Task: estimate the r2SCAN result for CuZrF6 [P-1].
Answer: electron mass (along a) 10 m_e

Q: What does r2SCAN+U give for Li3WF7 [R3m]?
A: The electron mass (in the ab plane) is 2.9 m_e and the electron mass (along c) is 1.9 m_e.

Q: What does r2SCAN+rVV10 give for Tl2UPu2Se6 [C2/m]?
A: The electron mass (along b) is 1.4 m_e, the electron mass (at 4° from a) is 2.6 m_e and the electron mass (at 4° from the normal to the ab plane) is 9.7 m_e.

Q: What does r2SCAN give for K5Li2NdF10 [Pnma]?
A: The electron mass (along a) is 0.57 m_e, the electron mass (along b) is 0.61 m_e and the electron mass (along c) is 0.61 m_e.

Task: estimate the r2SCAN+rVV10 result for C14H12Cl4Sn [C2/c].
Answer: electron mass (along b) 2.4 m_e, electron mass (at 8° from c) 3.2 m_e and electron mass (at 8° from the normal to the bc plane) 9.0 m_e

Task: estimate the r2SCAN result for CsO2 [C2/m].
Answer: electron mass (at 3° from the normal to the bc plane) 1.5 m_e, electron mass (along b) 2.4 m_e and electron mass (at 3° from c) 3.0 m_e

Task: estimate the r2SCAN+U result for Li4Nb3V3Sb2O16 [Cm].
Answer: electron mass (along b) 2.4 m_e and electron mass (along a) 9.2 m_e

Q: What does r2SCAN give for Li4InRh3O8 [R-3m]?
A: The electron mass (in the ab plane) is 1.2 m_e and the electron mass (along c) is 1.4 m_e.

Q: What does r2SCAN give for CsLiTiS3 [Cmcm]?
A: The electron mass (along c) is 0.43 m_e, the electron mass (along a) is 0.85 m_e and the electron mass (along b) is 12 m_e.

Task: estimate the r2SCAN+rVV10 result for C6H5OF [P2_1].
Answer: electron mass (along b) 1.4 m_e, electron mass (at 18° from a) 4.2 m_e and electron mass (at 18° from the normal to the ab plane) 12 m_e

Q: What does r2SCAN+rVV10 give for KBa4Cl10 [C2/m]?
A: The electron mass (along a) is 25 m_e.

Q: What does r2SCAN give for Rb2RhTe3O12 [R-3m]?
A: The electron mass (in the ab plane) is 21 m_e and the electron mass (along c) is 4.4 m_e.

Task: estimate the r2SCAN result for ZnPtF6 [P-31c].
Answer: electron mass (in the ab plane) 2.3 m_e and electron mass (along c) 1.3 m_e

Task: estimate the r2SCAN+rVV10 result for Rb2CuBr2Cl4 [I4/mmm].
Answer: electron mass (in the ab plane) 4.1 m_e and electron mass (along c) 0.31 m_e

Task: estimate the r2SCAN+rVV10 result for Cs2RbInCl4 [P2/m].
Answer: electron mass (along b) 0.48 m_e, electron mass (at 4° from [101]) 0.58 m_e and electron mass (at 4° from [10−1]) 2.8 m_e

Task: estimate the r2SCAN+rVV10 result for CsRb3Np2S6 [C2/m].
Answer: electron mass (at 12° from [101]) 23 m_e

Q: What does r2SCAN+rVV10 give for Al2Se3 [Imm2]?
A: The electron mass (along a) is 0.24 m_e, the electron mass (along b) is 0.45 m_e and the electron mass (along c) is 0.67 m_e.

Task: estimate the r2SCAN+U+rVV10 result for K2PbMnCl6 [C2/m].
Answer: electron mass (at 7° from c) 0.85 m_e, electron mass (along b) 0.93 m_e and electron mass (at 7° from the normal to the bc plane) 3.9 m_e

Task: estimate the r2SCAN+rVV10 result for Rb2KZnBr5 [I4/mcm].
Answer: electron mass (in the ab plane) 0.41 m_e and electron mass (along c) 0.37 m_e

Q: What does r2SCAN give for ZnH4C4O4 [C2/c]?
A: The electron mass (at 23° from a) is 3.3 m_e, the electron mass (along b) is 3.8 m_e and the electron mass (along [101]) is 9.1 m_e.

Q: What does r2SCAN+rVV10 give for Tl2Cu2Hf3Se8 [C2/m]?
A: The electron mass (along b) is 0.25 m_e, the electron mass (at 6° from the normal to the ab plane) is 1.9 m_e and the electron mass (at 6° from a) is 3.6 m_e.

Task: estimate the r2SCAN result for SnAs2O4 [P21/c].
Answer: electron mass (along b) 0.94 m_e, electron mass (at 4° from [10−1]) 1.0 m_e and electron mass (at 15° from [101]) 1.8 m_e

Task: estimate the r2SCAN result for NdTa3O9 [P2_1/m].
Answer: electron mass (along b) 0.60 m_e, electron mass (at 10° from [10−1]) 0.98 m_e and electron mass (at 23° from the normal to the bc plane) 2.4 m_e

Q: What does r2SCAN+rVV10 give for BaAg2SiTe2Se2 [C2]?
A: The electron mass (at 9° from the normal to the bc plane) is 0.33 m_e, the electron mass (at 9° from c) is 0.46 m_e and the electron mass (along b) is 0.50 m_e.

Task: estimate the r2SCAN+rVV10 result for C12H12Br2N8 [C2/c].
Answer: electron mass (at 6° from a) 5.0 m_e, electron mass (along b) 12 m_e and electron mass (at 6° from the normal to the ab plane) 18 m_e

Task: estimate the r2SCAN+U+rVV10 result for NaMnInBr4 [P21/m].
Answer: electron mass (at 2° from c) 0.57 m_e, electron mass (along b) 1.3 m_e and electron mass (at 2° from the normal to the bc plane) 5.1 m_e

Q: What does r2SCAN+rVV10 give for C2H8ClN5O [P-1]?
A: The electron mass (at 6° from b) is 4.7 m_e, the electron mass (at 22° from [101]) is 12 m_e and the electron mass (at 4° from [10−1]) is 36 m_e.

Q: What does r2SCAN+rVV10 give for KPb2NpBr8 [P2/m]?
A: The electron mass (along b) is 26 m_e and the electron mass (at 10° from [101]) is 41 m_e.

Q: What does r2SCAN+rVV10 give for Cs2GaBr5 [I4mm]?
A: The electron mass (in the ab plane) is 0.48 m_e and the electron mass (along c) is 0.75 m_e.

Q: What does r2SCAN+rVV10 give for C12H14O2 [P-1]?
A: The electron mass (at 19° from [110]) is 1.5 m_e and the electron mass (at 2° from [1−10]) is 11 m_e.

Q: What does r2SCAN+U give for CsCrAs2O7 [P2_1/c]?
A: The electron mass (along c) is 1.8 m_e and the electron mass (along b) is 7.6 m_e.

Q: What does r2SCAN+U+rVV10 give for RbAgMoCl6 [P312]?
A: The electron mass (in the ab plane) is 1.1 m_e and the electron mass (along c) is 4.3 m_e.